CsCo2P2 [I4/mmm] by r²SCAN -> square root of the Fermi-surface average of v_F² 4.47 10⁵ m/s, ω_p,a 3.80 eV, plasma frequency along the b axis 3.80 eV, intraband plasma frequency for c-axis polarisation 0.92 eV, ratio of the second-smallest to the smallest plasma frequency 4.1